Within r²SCAN+rVV10, tricarbonyl(2,3-dimethylbutadiene)ruthenium adsorbed on bare θ-TaN(0001), ending in Ta (coverage 1.12 per nm², intact) (remark: the surface is metastable, as it has a lower form) is found to have an E_def,surf of 0.49 eV, a deformation energy of the adsorbate of 8.20 eV, an adsorbate-slab interaction energy, excluding deformation energies of -16.97 eV and an adsorption energy contribution from nonlocal vdW correlation of -1.17 eV.
Within optB88-vdW//rev-vdW-DF2, surface-bound SiClF3 on IrSi (011) in the b < a < c axis setting, Si-terminated (remark: the same calculation in rev-vdW-DF2 missed its lab check on binding energies) is found to have an adsorption free energy in the harmonic approximation at 200 °C and 10 Pa of 0.76 eV, an adsorption free energy in the harmonic approximation at 300 °C and 10 Pa of 0.99 eV and an adsorption free energy in the harmonic approximation at 400 °C and 10 Pa of 1.21 eV.
A substitutional magnesium impurity at the aluminum site in wurtzite AlN (P6_3mc, #186) (charge 0, spin 1/2, about C3v symmetry, nucleus: N with 3 Al at 1.84 to 1.88 Å and 1 Mg at 1.99 Å, 3.33 Å from the atom with the most spin, mean of 3 alike) was studied in r²SCAN on HSE06 geometries (remark: in a test radical the isotropic part was over 25% off the all-electron value), where its isotropic ¹⁴N hfcc equals 2.37 MHz and its ¹⁴N anisotropic hyperfine constant b (A∥ = a + 2b) equals 2.47 MHz.
A substitutional zirconium impurity at the titanium site in tetragonal TiPbO3 (P4mm, #99) was studied in DFT (r2SCAN), where its QTAIM charge of the Zr atom with the defect in the 0 charge state equals 2.61 e.
Within HSE06 (relaxed in HSE06), oxygen interstitial defect in amorphous In-Ga-Zn oxide of metal composition In:Ga:Zn = 1:1:2 (remark: a learned potential made the glass; not checked against measurements, and a related check on crystals missed) is found to have a spread (1σ) of the 0/-2 defect transition level over sites of 0.24 eV, a spread (1σ) of the 0/-1 defect transition level over sites of 0.39 eV, a spread (1σ) of the -1/-2 defect transition level over sites of 0.20 eV, a standard deviation of ε(0/-2) − E_VBM across sites of 0.27 eV, a standard deviation of ε(0/-1) − E_VBM across sites of 0.42 eV and a standard deviation of ε(-1/-2) − E_VBM across sites of 0.21 eV.
Within ωB97M-V//ωB97X-D3(BJ), gaseous NbBr2 (name: niobium dibromide) (remark: not checked against measurements; a ground state's spin is unsure) is found to have an EA_adiab of 1.65 eV and a vertical detachment energy of the anion of 1.86 eV.
Within transition-state theory on r²SCAN+rVV10, the reaction O-[C4H12NSi]* + Ru(EtCp)2 → O-Ru(EtCp)* + [C4H12NSi]EtCp (Ru(EtCp)2 = bis(ethylcyclopentadienyl)ruthenium) at a full inhibitor layer of bis(dimethylamino)dimethylsilane (bound by SiMe2(NMe2)2 + H* → SiC4H12N* + C2H7N; 3.1 per nm²), less one molecule per cell, on amorphous Ta2O5 with 4.7 OH per nm² (1.27 nm² cell, gas at 10 Pa) (remark: not checked against measurements; from a constrained structure, not a true saddle; one patch of a glass that a learned potential made; the slab has a lower form; with estimated vibrations) is found to have a log10(A / s⁻¹) for the reaction from the adsorbed state at 250 °C of 12.0 and a log10[k(250 °C)/s⁻¹] for the adsorbed precursor state reacting of -35.7.
Within optB88-vdW//rev-vdW-DF2, Si2H6 adsorbed on Si-terminated NiSi2(111) precovered with 3.3 acac per nm² (1.54 nm² cell, acac: acetylacetonate) (remark: the same calculation in rev-vdW-DF2 missed its lab check on clean surfaces) is found to have an adsorption energy E_ads (negative = bound) of -0.45 eV.
Within PBEsol on rescaled r²SCAN geometries, a free-standing 1.43 nm thick (111) film of Au (Fm-3m) (6 atomic layers, 300 K, current along [10-1]) (remark: not checked against measurements) is found to have a ballistic conductance per unit width G/W of 17.1 G₀/nm, a ballistic conductance normalised to cross-sectional area of 0.939 ×10¹⁵ S/m², a ratio of ballistic conductance per cross-sectional area to that of the bulk of 1.02 and an electrical conductivity normalized to the bulk value for the same constant relaxation time of 0.973.
Within RPBE//rev-vdW-DF2, the surface reaction AlH(CH3)Cl_ads → AlHCl_ads + CH3_ads at the Al/Co-terminated (110) surface of CoAl (remark: no saddle, as the path falls straight to the products) is found to have an activation energy along the proposed path, from the adsorbed reactant of 0.36 eV and a maximum energy along the proposed reaction path, relative to the gas-phase reactant of -1.60 eV.
the gas-phase reaction In(NMe2)2 → In(NMe2) + NMe2 was studied in a collision-limit estimate on ωB97M-V//PBE0-D3(BJ) (remark: not checked against measurements; at the collision or kT/h limit), where its common logarithm of an upper bound on the high-pressure-limit rate constant in s⁻¹ at 300 °C equals 13.1 and its common logarithm of an upper bound on the high-pressure-limit rate constant in s⁻¹ at 400 °C equals 13.1.
Within DD-RSH-CAM, the zinc interstitial in low quartz (SiO2) (remark: a lower state may be missing; the host's gap may be too wide; this method missed its lab check) is found to have an ε(+/2+) − Ev of 6.89 eV, an Ec − ε(+/2+) of 4.04 eV, an ε(0/+) − Ev of 7.19 eV, an Ec − ε(0/+) of 3.74 eV, an ε(2−/0) − Ev of 9.21 eV and an Ec − ε(2−/0) of 1.72 eV.
Within r²SCAN+rVV10 on r²SCAN geometries, one impact of a neutral 4 eV Xe atom on Pt(111) without adsorbates (incident at 45° from the normal, on a line that passes 1.31 Å from Pt at the top and 1.61 Å from Pt at the top, slab at 0 K, at the moment of the greatest force on the projectile) (remark: not checked against measurements; one trajectory, not a mean) is found to have an E_pot relative to the resting slab plus the isolated projectile of 1.17 eV.
surface-bound N2 on PtSi (011) in the b < a < c axis setting, Si-terminated was studied in r²SCAN+rVV10//rev-vdW-DF2 (remark: the same calculation in rev-vdW-DF2 missed its lab check), where its adsorption energy E_ads (negative = bound) equals -0.12 eV and its ΔEf [NH3(g)/H2(g) reference] equals 1.87 eV.
Within PBE0-D3(BJ)//ωB97X-D3(BJ), the gas-phase electron-impact dissociative ionization e + RuH(PF3)3 → RuH(PF3)2⁺ + PF3 + 2e (remark: not checked against measurements) is found to have a thermochemical reaction threshold ΔE(0 K) of 8.88 eV.
CH3 adsorbed on bare anatase TiO2(101) (coverage 0.86 per nm², intact) was studied in r²SCAN+rVV10 (remark: a self-trapped state could be lower; the gap nearly closes, so it's sensitive to the cell and method), where its net Bader charge of the adsorbate equals 0.62 e, its adsorption-induced vacuum level shift equals -0.75 eV and its modulus of the adsorbate's Hirshfeld-projected spin magnetic moment equals 0.00 μB.